Calculations on a (001) thin film of CoSi (about 9 Å thick, with Ni for the outermost Co) with PBE yield an average nearest-neighbor distance of 2.311 Å, a thickness between the outermost atoms of 7.398 Å and a distance from a substituent to the closest unsubstituted atom of the slab of 2.283 Å.